Compound; Symmetry; Theory; Energy relative to the composition-weighted average of CdS and CdTe in their P63mc forms [meV atom⁻¹]
Cd2TeS; Cm; MACE-MPA-0 (machine-learned potential); 20.41